DFT results

r2SCAN meta-GGA predicts that Au1 Ga3 Sr2 Zn4 [P-4m2] has a gold electric field gradient (V_zz) of 12.3 ×10²¹ V/m² and an Au-site field-gradient asymmetry parameter of 0.00. r2SCAN meta-GGA predicts that Nb3 Pt2 Ti4 [P-3m1] has a platinum electric field gradient (V_zz) of -1.84 ×10²¹ V/m² and a Pt-site field-gradient asymmetry parameter of 0.00. r2SCAN meta-GGA gives PrPtAl [Pnma] a platinum electric field gradient (V_zz) of 31.9 ×10²¹ V/m² and a Pt-site field-gradient asymmetry parameter of 0.23. r2SCAN meta-GGA predicts that Ag1 C1 La2 Os1 [P4/mmm] has an osmium electric field gradient (V_zz) of -91.4 ×10²¹ V/m² and an Os-site field-gradient asymmetry parameter of 0.00.